Computed values

Al2Ag2TeSe3 in C2, no. 5 by DFT-PBEsol -> polycrystalline longitudinal sound velocity 3.971 km/s, S-wave velocity of the polycrystalline material 1.856 km/s, Debye temperature ΘD from the average sound velocity 211.6 K
InNi4Gd in F-43m, no. 216 by DFT (r2SCAN) -> mean atomic volume 14.4 Å³/atom